DFT results

- CuAg2Mo (I4/mmm): MACE-MPA-0 (machine-learned potential) (remark: without LO-TO splitting) highest zone-center phonon frequency 187 cm⁻¹
- ordered Cs0.5Rb0.5KSe (P4mm): DFT (r2SCAN) (remark: without LO-TO splitting) highest zone-center phonon frequency 150 cm⁻¹